With PBEsol on rescaled r²SCAN geometries, we obtain for the Si_Cu–Cl_Cu defect pair in Cu (Fm3̄m, #225) (108-site supercell, 3.09 Å apart, on lattice sites 2.53 Å apart, sharing no host neighbours) (remark: the same calculation in r2SCAN missed its lab check on indium's pairs in Cu and Ag) a binding energy of the complex (positive if association is favoured) of -0.062 eV.